Relaxed structures from a DFT study of Be on In's site at the P core of the perfect 60° dislocation in InP (F-43m)

They can include metastable forms and reference structures, such as a clean host or a free molecule. Learned potentials proposed many of the starting structures, and made any amorphous part.

The defect in the dipole's cell (BeIn287P288, charge -1), relaxed in r2SCAN:
576
Lattice="19.6787 -20.5315 -0.9592 23.5939 20.5315 0.4259 0 0 16.707" pbc="T T T"
P 25.762 -0.47 -0.316
P 23.931 -3.847 -0.031
In 19.046 -2.973 -0.032
In 26.342 -2.99 -0.032
P 21.709 -7.255 0.138
In 24.115 -6.41 0.109
P 16.707 -3.879 0.065
P 31.574 -3.569 0.105
P 21.514 -17.534 0.191
In 23.979 -16.666 0.177
P 24.136 -14.094 0.215
In 26.587 -13.274 0.227
In 19.345 -13.242 0.248
P 26.642 -10.68 0.201
In 21.775 -9.817 0.201
In 29.075 -9.81 0.232
P 29.088 -7.193 0.156
In 16.899 -6.42 0.211
In 31.515 -6.228 0.205
In 16.81 -16.687 0.252
P 16.951 -14.135 0.319
P 19.376 -10.684 0.255
P 14.569 -7.382 0.34
In 14.632 -9.898 0.356
In 34.204 -2.892 0.409
P 12.238 -10.711 0.517
In 11.999 -3.276 0.475
P 42.132 -0.468 0.57
In 37.468 0.439 0.604
P 7.406 -7.317 0.748
In 9.786 -6.473 0.664
P 34.995 -0.414 0.688
P 11.507 -0.806 0.789
P 37.999 2.959 0.756
In 5.438 -2.959 0.936
In 33.447 4.066 0.932
In 35.852 7.308 0.873
P 9.647 -4.003 0.997
In 8.568 0.222 1.021
P 33.437 6.569 0.99
P 6 -0.448 1.059
In 1.314 0.463 1.09
P 31.089 3.182 1.064
In 31.018 10.71 1.091
P 9.203 2.803 1.192
In 28.661 7.366 1.169
P 28.623 9.886 1.195
In 11.744 3.583 1.317
P 11.768 6.239 1.29
P 26.314 6.429 1.303
In 14.179 7.201 1.343
P 14.206 9.821 1.275
P 21.494 9.82 1.344
In 16.643 10.67 1.334
In 23.894 10.701 1.303
P 16.726 13.255 1.332
P 23.966 13.254 1.336
In 26.366 14.16 1.284
In 26.447 3.885 1.361
P 19.12 6.401 1.398
In 21.525 7.261 1.377
In 19.176 14.093 1.364
P 19.406 16.656 1.427
P 26.596 16.701 1.381
In 21.871 17.542 1.424
P 16.867 2.959 1.484
P 24.109 2.963 1.482
In 19.267 3.838 1.497
P 29.318 -0.42 1.73
In 24.53 0.431 1.738
P 15.045 -0.518 1.798
P 22.168 -0.459 1.769
In 17.364 0.423 1.763
In 22.661 -2.988 2.035
In 31.419 0.862 2.027
P 20.279 -3.847 2.077
P 27.677 -3.804 2.092
In 30.119 -2.895 2.133
P 25.372 -7.247 2.209
In 20.483 -6.399 2.221
In 27.794 -6.383 2.227
In 15.53 -3.021 2.16
P 17.936 -17.573 2.333
In 20.357 -16.659 2.284
P 20.521 -14.099 2.333
In 22.94 -13.234 2.302
P 22.989 -10.666 2.291
P 30.275 -10.723 2.337
In 18.185 -9.822 2.348
In 25.412 -9.824 2.28
P 18.105 -7.274 2.301
P 32.729 -7.161 2.318
In 15.807 -13.245 2.419
P 13.332 -4.165 2.421
P 15.808 -10.71 2.455
In 13.397 -6.65 2.47
In 35.203 -6.388 2.457
P 35.392 -3.809 2.505
In 11.034 -9.896 2.618
In 37.913 -2.992 2.56
P 10.998 -7.398 2.682
P 38.557 -0.483 2.687
In 41.012 0.43 2.662
In 6.344 -6.322 2.846
In 34.046 0.684 2.819
P 6.685 -3.809 2.936
Be 8.788 -3.212 2.908
In 36.948 3.926 2.858
P 37.008 6.451 2.948
P 34.556 3.164 2.999
P 11.567 -1.001 3.079
In 32.256 7.378 3.094
P 9.361 -0.989 3.159
P 2.462 -0.426 3.164
In 4.951 0.456 3.171
P 5.481 2.995 3.226
In 8.002 3.767 3.241
In 29.914 4.052 3.165
P 29.866 6.558 3.243
P 32.21 9.884 3.16
P 8.104 6.364 3.283
In 13.002 10.744 3.346
In 27.473 10.771 3.296
In 10.559 7.185 3.351
In 25.126 7.303 3.396
P 17.867 9.819 3.429
P 25.093 9.854 3.382
In 20.289 10.674 3.433
P 20.372 13.239 3.449
P 27.54 13.309 3.352
In 22.794 14.118 3.43
P 13.137 2.897 3.475
P 27.645 3.012 3.456
In 15.578 3.799 3.543
P 15.457 6.382 3.45
P 22.747 6.411 3.468
In 17.88 7.244 3.478
P 23.029 16.673 3.502
In 25.461 17.587 3.467
P 20.528 2.977 3.604
In 22.905 3.857 3.558
In 13.64 0.385 3.75
In 20.966 0.44 3.846
In 28.078 0.502 3.781
P 18.611 -0.451 3.878
P 25.762 -0.469 3.863
P 23.933 -3.846 4.147
In 26.344 -2.989 4.147
In 19.07 -2.978 4.164
P 21.709 -7.253 4.316
P 29.088 -7.189 4.333
In 24.116 -6.409 4.287
P 16.73 -3.884 4.266
P 31.573 -3.568 4.282
P 21.516 -17.53 4.366
In 16.808 -16.683 4.429
In 23.978 -16.659 4.353
P 24.136 -14.088 4.391
In 26.585 -13.267 4.403
In 19.343 -13.238 4.427
P 19.375 -10.681 4.433
P 26.642 -10.675 4.377
In 21.775 -9.814 4.378
In 29.074 -9.805 4.411
In 16.908 -6.425 4.396
In 31.516 -6.225 4.383
In 12.018 -3.236 4.372
P 16.949 -14.131 4.5
In 14.632 -9.885 4.572
P 14.572 -7.366 4.588
In 34.202 -2.892 4.586
P 12.237 -10.706 4.69
P 9.667 -4.015 4.691
P 42.139 -0.464 4.74
In 9.822 -6.51 4.768
In 37.463 0.442 4.78
P 7.423 -7.308 4.909
P 34.992 -0.414 4.866
P 37.998 2.961 4.934
In 5.48 -2.954 4.984
In 33.447 4.068 5.11
In 35.853 7.312 5.052
P 6.127 -0.443 5.246
In 8.687 0.333 5.219
In 1.326 0.465 5.247
P 31.089 3.184 5.241
P 33.438 6.572 5.167
P 9.242 2.874 5.339
In 28.665 7.368 5.344
In 31.022 10.715 5.262
P 28.627 9.89 5.371
In 26.374 14.17 5.443
In 11.792 3.661 5.527
In 26.45 3.888 5.538
P 11.773 6.287 5.468
P 26.317 6.432 5.48
In 14.195 7.22 5.524
P 14.211 9.835 5.451
P 21.497 9.823 5.519
In 16.649 10.679 5.512
In 23.898 10.705 5.475
P 16.73 13.263 5.508
P 23.974 13.26 5.507
In 19.18 14.098 5.54
P 26.626 16.714 5.52
P 19.123 6.4 5.576
In 21.527 7.262 5.554
P 19.409 16.66 5.602
In 21.875 17.546 5.596
P 16.87 2.968 5.666
P 24.112 2.965 5.66
In 19.278 3.835 5.675
P 14.94 -0.522 5.836
P 29.317 -0.419 5.91
In 17.296 0.424 5.891
In 24.546 0.435 5.926
P 22.19 -0.46 5.965
In 22.673 -2.99 6.22
In 31.419 0.863 6.204
P 20.292 -3.851 6.269
P 27.678 -3.803 6.272
In 15.455 -3.031 6.303
In 30.119 -2.894 6.312
P 25.373 -7.243 6.388
In 20.49 -6.404 6.405
In 27.795 -6.382 6.407
P 17.934 -17.572 6.508
In 20.355 -16.655 6.457
P 20.52 -14.095 6.509
In 22.938 -13.228 6.478
P 22.988 -10.661 6.469
P 30.275 -10.717 6.517
In 18.189 -9.822 6.531
In 25.412 -9.82 6.459
P 18.111 -7.275 6.487
P 32.73 -7.159 6.495
In 15.809 -13.249 6.605
P 15.815 -10.716 6.649
In 13.344 -6.463 6.644
In 35.203 -6.387 6.635
P 13.141 -3.937 6.568
P 35.391 -3.808 6.681
In 37.911 -2.991 6.734
In 11.039 -9.869 6.782
P 10.991 -7.359 6.839
In 41.004 0.432 6.826
P 38.551 -0.481 6.86
In 6.303 -6.421 7.015
In 8.83 -3.193 6.953
In 34.045 0.684 6.997
In 36.948 3.928 7.037
P 6.407 -3.889 7.119
P 37.008 6.453 7.127
P 34.556 3.165 7.177
P 2.475 -0.424 7.318
In 4.965 0.452 7.32
In 29.916 4.056 7.342
In 32.26 7.389 7.27
P 32.217 9.898 7.334
P 9.585 -0.741 7.38
P 5.487 2.993 7.394
In 8.002 3.773 7.424
P 29.87 6.563 7.419
P 8.107 6.369 7.453
In 10.56 7.195 7.545
In 13.004 10.747 7.526
In 27.453 10.741 7.471
P 27.494 13.275 7.527
P 13.147 2.862 7.632
P 27.647 3.014 7.633
P 15.457 6.383 7.629
P 22.739 6.4 7.646
In 25.117 7.289 7.573
P 17.868 9.819 7.605
P 25.075 9.837 7.559
In 20.29 10.674 7.608
P 20.375 13.239 7.623
In 22.797 14.119 7.601
In 25.483 17.589 7.613
In 15.563 3.797 7.723
In 22.898 3.846 7.737
In 17.88 7.243 7.655
P 23.044 16.673 7.665
In 13.611 0.294 7.822
P 20.519 2.97 7.786
P 18.549 -0.45 8.022
In 20.922 0.427 8.007
In 28.081 0.505 7.964
P 25.767 -0.468 8.05
P 23.935 -3.848 8.333
In 19.028 -2.977 8.321
In 26.346 -2.989 8.329
P 16.677 -3.873 8.417
P 21.517 -17.535 8.532
In 23.978 -16.655 8.522
P 21.711 -7.255 8.5
P 29.09 -7.19 8.512
In 24.118 -6.411 8.469
P 31.575 -3.568 8.46
In 16.81 -16.687 8.609
P 24.137 -14.086 8.562
In 26.587 -13.266 8.579
In 19.345 -13.24 8.608
P 19.378 -10.682 8.616
P 26.644 -10.674 8.552
In 21.777 -9.816 8.561
In 29.077 -9.806 8.595
In 16.893 -6.414 8.567
In 31.517 -6.226 8.562
P 11.432 -0.666 8.597
P 16.952 -14.135 8.682
In 14.613 -9.839 8.728
P 14.535 -7.308 8.726
In 12.056 -3.122 8.751
In 34.205 -2.891 8.765
P 12.228 -10.687 8.862
P 42.126 -0.47 8.899
In 9.823 -6.604 8.971
P 34.994 -0.412 9.044
In 37.466 0.442 8.959
P 7.408 -7.326 9.094
P 9.778 -4.118 9.083
P 37.998 2.963 9.113
In 5.38 -2.937 9.227
In 35.852 7.327 9.226
In 33.448 4.073 9.287
P 33.44 6.578 9.342
P 6.045 -0.446 9.432
In 8.588 0.373 9.437
In 1.303 0.464 9.392
P 31.091 3.185 9.418
In 31.017 10.695 9.441
P 9.216 2.896 9.529
In 28.66 7.359 9.522
P 28.619 9.88 9.548
P 11.772 6.259 9.642
P 14.208 9.829 9.629
In 26.355 14.156 9.627
In 11.786 3.61 9.688
In 26.445 3.88 9.716
P 26.311 6.424 9.658
In 14.185 7.211 9.702
In 21.52 7.255 9.732
P 21.488 9.816 9.697
In 16.645 10.674 9.688
In 23.888 10.697 9.654
P 16.728 13.258 9.684
P 23.957 13.251 9.685
In 19.177 14.094 9.713
P 26.558 16.702 9.71
P 16.857 2.964 9.845
P 24.105 2.959 9.839
P 19.116 6.395 9.754
P 19.409 16.656 9.772
In 21.876 17.54 9.757
In 19.262 3.83 9.854
P 14.938 -0.529 9.994
P 22.152 -0.461 10.135
P 29.324 -0.418 10.088
In 17.28 0.418 10.076
In 24.518 0.427 10.099
P 20.259 -3.845 10.433
P 27.682 -3.804 10.45
In 22.646 -2.99 10.389
In 31.423 0.867 10.389
In 15.48 -3.011 10.505
In 30.123 -2.895 10.49
In 20.363 -16.667 10.632
P 22.993 -10.669 10.646
In 25.417 -9.829 10.639
P 25.377 -7.25 10.566
In 20.475 -6.398 10.578
In 27.797 -6.383 10.585
P 17.942 -17.583 10.681
P 20.527 -14.106 10.685
In 22.945 -13.237 10.658
P 30.277 -10.733 10.695
In 18.18 -9.814 10.705
P 18.094 -7.265 10.66
P 32.731 -7.164 10.672
In 15.802 -13.23 10.772
P 15.798 -10.691 10.806
In 13.351 -6.49 10.839
In 35.204 -6.39 10.812
P 13.198 -3.974 10.839
P 35.397 -3.811 10.857
In 37.92 -2.996 10.91
In 11.042 -9.891 10.98
P 38.561 -0.487 11.034
In 41.017 0.421 11.003
P 10.999 -7.387 11.053
In 6.287 -6.437 11.203
In 8.773 -3.176 11.239
In 34.052 0.688 11.176
In 36.948 3.938 11.213
P 6.367 -3.907 11.31
P 37.003 6.467 11.304
P 34.557 3.17 11.353
In 32.258 7.383 11.448
P 2.389 -0.428 11.484
In 4.843 0.475 11.468
In 29.915 4.053 11.519
P 32.215 9.891 11.516
P 9.486 -0.727 11.571
P 5.47 2.995 11.565
In 7.991 3.785 11.623
P 8.101 6.377 11.633
P 29.867 6.559 11.596
In 27.445 10.73 11.65
In 10.566 7.17 11.725
In 25.111 7.282 11.75
P 25.067 9.83 11.737
In 13.001 10.74 11.705
P 27.48 13.264 11.707
P 13.126 2.838 11.808
P 27.645 3.011 11.809
P 15.445 6.369 11.806
P 22.732 6.394 11.823
In 17.867 7.232 11.834
P 17.859 9.809 11.783
In 20.28 10.665 11.787
P 20.362 13.23 11.801
In 22.782 14.109 11.781
P 23.006 16.664 11.848
In 25.43 17.583 11.808
In 15.538 3.78 11.901
In 22.888 3.839 11.915
In 13.538 0.258 11.96
P 20.508 2.966 11.964
In 28.075 0.501 12.135
P 25.759 -0.471 12.217
P 18.515 -0.45 12.22
In 20.895 0.423 12.192
P 23.928 -3.849 12.497
In 19.025 -2.973 12.508
In 26.34 -2.991 12.499
In 24.114 -6.412 12.639
P 16.678 -3.865 12.623
P 31.577 -3.569 12.637
P 21.516 -17.54 12.717
In 23.979 -16.667 12.707
P 24.138 -14.095 12.745
P 26.644 -10.683 12.735
In 21.776 -9.818 12.731
P 21.708 -7.256 12.667
P 29.091 -7.195 12.689
In 31.517 -6.228 12.738
In 16.813 -16.691 12.776
P 16.954 -14.138 12.84
In 26.59 -13.278 12.768
In 19.347 -13.244 12.777
P 19.377 -10.685 12.782
In 29.077 -9.812 12.769
In 16.888 -6.407 12.752
P 11.347 -0.653 12.76
In 14.614 -9.85 12.91
P 14.538 -7.323 12.92
In 11.998 -3.103 12.943
In 34.208 -2.893 12.939
P 12.227 -10.688 13.064
P 42.123 -0.473 13.091
In 37.475 0.439 13.132
In 9.817 -6.584 13.167
P 35.003 -0.415 13.219
P 7.406 -7.329 13.274
P 38.001 2.961 13.283
P 9.74 -4.108 13.352
In 5.342 -2.951 13.426
In 35.851 7.327 13.412
In 33.448 4.072 13.465
P 33.439 6.577 13.522
P 5.868 -0.444 13.567
In 8.369 0.281 13.631
In 1.3 0.461 13.598
P 31.09 3.186 13.595
In 31.014 10.695 13.621
P 9.168 2.827 13.694
In 28.659 7.358 13.699
P 28.617 9.878 13.726
P 11.765 6.21 13.824
P 26.311 6.424 13.834
P 14.203 9.813 13.806
In 23.881 10.69 13.833
In 26.342 14.147 13.81
In 11.737 3.53 13.87
In 26.445 3.881 13.892
P 19.107 6.382 13.93
In 14.169 7.19 13.88
In 21.511 7.247 13.909
P 21.482 9.808 13.874
In 16.639 10.665 13.866
P 23.946 13.243 13.864
P 16.725 13.252 13.863
In 19.174 14.09 13.895
P 26.528 16.691 13.892
P 16.837 2.947 14.022
P 24.106 2.96 14.014
In 19.245 3.815 14.033
P 19.407 16.652 13.957
In 21.873 17.536 13.955
P 14.819 -0.525 14.254
P 22.164 -0.463 14.3
P 29.319 -0.419 14.26
In 17.194 0.391 14.269
In 24.525 0.429 14.27
P 20.277 -3.848 14.604
P 27.677 -3.804 14.622
In 22.659 -2.992 14.562
In 31.422 0.862 14.551
P 25.372 -7.248 14.739
In 20.483 -6.4 14.75
In 15.45 -2.994 14.7
In 30.119 -2.895 14.663
In 20.359 -16.665 14.813
In 22.942 -13.237 14.833
P 22.989 -10.668 14.821
In 25.412 -9.825 14.812
P 18.106 -7.274 14.829
P 32.729 -7.167 14.849
In 27.794 -6.384 14.758
P 17.937 -17.575 14.86
P 20.523 -14.104 14.861
In 15.811 -13.258 14.94
P 30.276 -10.738 14.869
In 18.189 -9.822 14.875
P 15.818 -10.726 14.966
In 13.329 -6.492 15.016
In 35.202 -6.391 14.988
P 13.166 -3.974 15.018
P 35.393 -3.811 15.035
In 37.914 -2.993 15.09
In 11.032 -9.862 15.174
P 38.56 -0.485 15.216
In 41.016 0.427 15.192
P 10.972 -7.355 15.267
In 34.049 0.682 15.346
In 6.3 -6.41 15.383
In 36.949 3.924 15.386
P 6.4 -3.886 15.488
In 8.792 -3.038 15.518
P 34.557 3.163 15.528
P 37.01 6.449 15.476
P 9.587 -0.642 15.605
In 32.258 7.386 15.627
P 2.402 -0.429 15.69
In 4.864 0.46 15.706
In 29.915 4.054 15.696
P 32.213 9.894 15.695
P 5.473 2.984 15.754
In 8.007 3.738 15.797
P 8.104 6.345 15.819
P 29.868 6.561 15.774
In 27.45 10.741 15.827
In 10.561 7.164 15.886
In 25.115 7.287 15.926
P 25.072 9.835 15.913
In 13 10.736 15.878
P 27.491 13.274 15.883
P 13.109 2.764 16.007
P 27.646 3.013 15.986
P 15.439 6.35 15.982
P 22.736 6.398 15.998
In 17.861 7.224 16.008
P 17.858 9.804 15.959
In 20.28 10.664 15.964
P 20.365 13.23 15.98
In 22.787 14.111 15.965
P 23.024 16.665 16.038
In 25.459 17.579 16.016
P 20.515 2.968 16.136
In 15.512 3.754 16.076
In 22.893 3.844 16.089
In 28.078 0.503 16.31
P 18.545 -0.452 16.371
In 13.599 0.189 16.417
In 20.916 0.425 16.352
